Computed values

At the r2SCAN meta-GGA level, Hf2ZrTiO8 (space group C222) (remark: doubtful: it includes the strain energy of another functional's geometry) shows an energy of mixing from HfZrO4 and HfTiO4 in the I-4m2 structure of 5.538 meV/atom.